Simulation summary

| formula | space group | theory | result |
|---|---|---|---|
| MoGaB | Cmmm | r2SCAN | total magnetic moment per atom 0.00 μB/atom |
| full-Heusler Co2CrGa | - | r2SCAN | ΔE_f -0.06 eV atom⁻¹ |